| compound | space group | theory | result | lab value |
|---|---|---|---|---|
| Li2O2 | R3m | r²SCAN | mass per unit volume 2.09 g/cm^3; energy above the convex hull of competing phases 64 meV/atom; cohesive energy per atom 3.67 eV per atom | Li2O2 (P63/mmc): density = 2.31 g/cm³ |
| TiAlBO₅ | P2₁/c | r²SCAN+U | mass per unit volume 3.78 g/cm^3; energy above the convex hull of competing phases 8 meV/atom | - |